Computed values

1. Hf2WMn3 in R-3m: r²SCAN ratio of absorption cross-section to particle volume for a small sphere suspended in water at wavelengths of 400 to 700 nm 10 μm²/μm³, ratio of absorption cross-section to particle volume for a small sphere suspended in water at wavelengths of 700 to 1350 nm 3.6 μm²/μm³